wz-GaN with a cation-site Lu concentration of 4.17% (no applied stress, one SQS realization with cell contents Ga46Lu2N48) was studied in DFT-PBEsol (remark: the same calculation in r2SCAN+rVV10 missed its lab check), where its optical permittivity perpendicular to c equals 5.93 and its optical permittivity along c equals 6.11.
Within HSE06 on r2SCAN+rVV10 geometries, tetragonal (P42/nmc) ZrO2:La with La at a cation-site fraction of 12.5% and compensating V_O at an O-site fraction of 3.12% (0% biaxial strain relative to the polar phase's (111) plane, lowest-energy orientation for this phase, one Zr28La4O62 SQS cell) (remark: not checked against measurements; the tetragonal cell is distorted, and is tetragonal only on average) is found to have a calculated band gap (counting any defect levels) of 5.46 eV.
The reaction RuO4 → RuO4* (in which the surface's Si-N bond parts) on a-Si3N4 with 4.3 NH2/nm² and 4.3 NH/nm² (A = 1.16 nm² per cell) was studied in HSE06-D3(BJ)//r2SCAN+rVV10 (remark: r2SCAN+rVV10 missed its lab check on barriers; an electron probably moves on adsorption; an unconfirmed saddle; its edge-sharing tetrahedra may be unusually reactive; its electronic state is in doubt; one patch of a glass that a learned potential made; the slab has a lower form), where its activation barrier (from the adsorbed state) equals 1.33 eV.
Within RPBE//r2SCAN+rVV10, the reaction Al* + 3 F* + 2 CH3SH(g) → Al vacancy + AlF(SCH3)2(g) + 2 HF(g) at a top Al atom (originally bonded to 5 F) on α-AlF3(01-12) at its fivefold-coordinated site (surface area of 1.92 nm² per cell) (remark: r2SCAN+rVV10 missed its lab check on which materials etch) is found to have an overall reaction energy per atom removed of 4.68 eV.
An O atom (neighbours Ga at 1.77 Å (which has 3 O), Ga at 1.78 Å (4 O); 2.85 Å from the defect) at an O vacancy holding two H (charge +1; as H2; the missing O was bonded to 1 In and 2 Ga; nearest metals Ga at 1.9 Å, Ga at 2.2 Å, In at 2.4 Å, Ga at 3.3 Å and Ga at 3.6 Å) in amorphous In-Ga oxide (In:Ga = 1:5) was studied in HSE06 on r2SCAN geometries (remark: a learned potential made the glass; this form is never the stable one in HSE06), where its net s spin on the atom (in its PAW sphere) equals 0.003 electrons and its net p spin on the atom (in its PAW sphere) equals 0.064 electrons.
The reaction O-H* + HfCp(OMe)3 → O-Hf(C5H5)(OMe)2* + MeOH (HfCp(OMe)3 = (cyclopentadienyl)trimethoxohafnium) on amorphous WO3 with 4.1 OH per nm² (a model of tungsten's native oxide) (1.46 nm² cell) was studied in r2SCAN+rVV10 (remark: one patch of a glass that a learned potential made), where its length of the new Hf-O bond in the product equals 2.13 Å.
the gas-phase dissociative ionization e⁻ + GeH2(NH2)2 → GeH(NH2)2⁺ + H + 2 e⁻ was studied in B2GP-PLYP-D3(BJ)//ωB97X-D3(BJ) (remark: not checked against measurements), where its thermochemical threshold energy at 0 K equals 9.60 eV.
the conversion of adsorbed Ti(N(CH3)2)2Cl2 and Al(CH3)3 species into adsorbed Ti(N(CH3)2)2Cl and Al(CH3)3Cl species on γ-TiAl(110) with Al termination was studied in harmonic transition-state theory on optB88-vdW//rev-vdW-DF2 (remark: the same calculation in rev-vdW-DF2 missed its lab check on barriers; the saddle is only one stage's, and another may be higher; DFT didn't follow the whole path), where its log10 of the forward rate constant in s⁻¹ (200 °C, per site at unit coverages) equals 7.4, its log10 of the forward rate constant in s⁻¹ (300 °C, per site at unit coverages) equals 8.7, its log10 of the forward rate constant in s⁻¹ (400 °C, per site at unit coverages) equals 9.5 and its log10 of the backward rate constant in s⁻¹ (300 °C, per site at unit coverages) equals 9.6.
Within DFT-PBEsol, Ca-Hf codoped zincblende AlN with 25% and 25% of the cations replaced, respectively (no applied stress, one SQS realization with cell contents Al24Ca12Hf12N48) (remark: not checked against measurements) is found to have an energy relative to the wurtzite phase of 134.1 meV per formula unit.
the gas-phase dissociative ionization e⁻ + HfF4(thf) → HfF3(thf) + F⁺ + 2 e⁻ (thf: tetrahydrofuran) was studied in B2GP-PLYP-D3(BJ)//ωB97X-D3(BJ) (remark: not checked against measurements), where its thermochemical threshold energy at 0 K equals 24.39 eV.
an antiparallel bilayer of ZrS2 on H-MoTe2 in AbA CbA stacking (stacking written from the bottom layer up, anion sites capitalized, lattice mismatch fully accommodated by strain) was studied in r2SCAN+rVV10 (remark: not checked against measurements; rough, as the gap is nearly or fully closed), where its energy relative to AbA BaC stacking equals -13.93 meV per unit cell, its interlayer spacing between the facing atomic planes equals 3.225 Å, its electrostatic potential step (vacuum above minus below) equals -290.7 mV, its interlayer shear mode of rigid layers equals 17.9 cm-1, its interlayer breathing mode of rigid layers equals 32.4 cm-1 and its electron transfer from the lower layer to the upper equals 8.29 ×10¹² cm⁻².
the gas-phase ion-pair formation e⁻ + GeF3Cl → GeF3⁺ + Cl⁻ + e⁻ was studied in B2GP-PLYP-D3(BJ)//ωB97X-D3(BJ) (remark: not checked against measurements), where its thermochemical threshold energy at 0 K equals 10.54 eV.
the gas-phase reaction SiH3Me + HF → SiH2MeF + H2 was studied in transition-state theory on ωB97M(2)//PBE0-D3(BJ) (remark: not checked against measurements; the barrier from the reactants' complex may be much higher), where its log10 of the rate per molecule in s⁻¹ under 100 Pa of the co-reactant (200 °C) equals -10.4, its log10 of the rate per molecule in s⁻¹ under 100 Pa of the co-reactant (300 °C) equals -7.9 and its log10 of the rate per molecule in s⁻¹ under 100 Pa of the co-reactant (400 °C) equals -6.2.
Within HSE06 on r2SCAN geometries, a Zn atom (neighbours O at 1.96, 1.97, 2.10 and 2.11 Å; H at 1.74 Å; nearest metal Zn at 2.93 Å; 1.74 Å from the defect) at interstitial H (charge 0; as H on metal; nearest metals Zn at 1.7 Å, Zn at 1.8 Å, In at 2.3 Å, In at 2.7 Å and Zn at 3.5 Å) in In-Zn-O in the amorphous phase (In:Zn at. ratio 1:2) (remark: a learned potential made the glass; the isotropic part lacks core polarization; this form is never the stable one in HSE06) is found to have an isotropic ⁶⁷Zn hyperfine coupling of 3.9 MHz, a principal ⁶⁷Zn hyperfine value (smallest in size) of -3.5 MHz, a principal ⁶⁷Zn hyperfine value (middle in size) of -4.9 MHz and a principal ⁶⁷Zn hyperfine value (largest in size) of 20.0 MHz.
Within hybrid DFT (HSE06), interstitial Hf in diamond cubic Si [Fd-3m] (charge 0, spin 1, about C3v symmetry, nucleus: Si with 4 Si at 2.32 to 2.49 Å and 1 Hf at 2.47 Å, 2.47 Å from the atom with the most spin) (remark: the ground state is unsure; sensitive to the k-mesh; the isotropic part lacks core polarization) is found to have an isotropic ²⁹Si hyperfine coupling a of 7.49 MHz and an axial ²⁹Si hyperfine coupling b (A∥ = a + 2b) of -0.40 MHz.
A Mo interstitial defect in monoclinic HfO2 (N↑ − N↓ equivalent to 1 μB at q = -3 and 0 μB at q = -4) was studied in DFT (r2SCAN) (remark: one charge is never the lowest (negative U); one charge would lose its carrier to a band; this method missed its lab check), where its transition level above valence band (-3/-4) equals 4.82 eV and its transition level below conduction band (-3/-4) equals -0.24 eV.
Interstitial Pd in cubic Y2O3 [Ia-3] was studied in hybrid DFT (HSE06) (remark: a lower state may be missing; less sure for a partly filled d or f shell; the host's gap may be too narrow; this method missed its lab check), where its transition level above valence band (+4/+3) equals 0.75 eV, its transition level below conduction band (+4/+3) equals 4.91 eV, its transition level above valence band (+3/+2) equals 1.08 eV, its transition level below conduction band (+3/+2) equals 4.58 eV, its transition level above valence band (+2/+1) equals 2.03 eV and its transition level below conduction band (+2/+1) equals 3.62 eV.
Within ωB97M-V//ωB97X-D3(BJ), the gas-phase ion-pair formation e⁻ + CuCl(C2Me2) → Cu(C2Me2)⁺ + Cl⁻ + e⁻ (C2Me2: 2-butyne) (remark: not checked against measurements) is found to have a thermochemical threshold energy at 0 K of 7.08 eV.
Within r2SCAN-D4//PBE0-D3(BJ), the gas-phase reaction IrCl(cod) → IrCl + cod (cod: 1,5-cyclooctadiene) (remark: not checked against measurements; spin-orbit coupling is treated only roughly) is found to have a bond dissociation enthalpy at 298 K of 443.6 kJ/mol.
Within RPBE, Ga on Cu's site in theta-CuAl2 [I4/mcm] (remark: not checked against measurements) is found to have a relaxation volume of 7.2 Å³, a slope of the formation energy with tensile biaxial strain in the (001) plane of -42 meV/% and a slope of the formation energy with tensile strain under uniaxial stress along [100] of -14 meV/%.
Al on Si's site next to F on O's site in alpha-quartz SiO2 [P3221] (charge 0, C1 symmetry, atom: the defect's Al, with 3 O and 1 F as neighbours) was studied in DFT (r2SCAN), where its single-atom (Einstein) wavenumber (stiffest axis, with all other atoms held) equals 655 cm-1, its single-atom (Einstein) wavenumber (middle axis, with all other atoms held) equals 623 cm-1 and its single-atom (Einstein) wavenumber (softest axis, with all other atoms held) equals 345 cm-1.
Within r2SCAN+rVV10//rev-vdW-DF2, N2(ads) → 2 N(ads) on Rh(111) with 6.0 preadsorbed N atoms per nm² (in-plane cell area 1.01 nm²) (remark: not checked against measurements; the layer rearranges into a lower form than its reference; the layer has a lower arrangement that the search missed; the slab's lower magnetic state isn't used) is found to have a reaction energy (each species adsorbed separately) of 1.12 eV.
free-standing monolayer 1H-MoTe2 with two Te vacancies, one in each face and as close as they can be (in a periodic sheet of 61 atoms) was studied in HSE06+rVV10 on r2SCAN+rVV10 geometries, where its highest filled level relative to the vacuum equals -5.35 eV and its lowest empty level relative to the vacuum equals -3.89 eV.
the aqueous cleavage of the P-O bond of [P(O)(OH)2-OP(O)2(OH)]⁻ by water (pure water, 3 explicit water molecules added, direct reaction, no adduct formed) was studied in PBE0-D3(BJ)/SMD//B3LYP-D4 (remark: this method missed its lab check; the change with temperature is unreliable), where its log10 of the Eyring rate per bond in s⁻¹ (80 °C, in pure water) equals -5.4 and its log10 of the Eyring rate per bond in s⁻¹ (160 °C, in pure water) equals -1.9.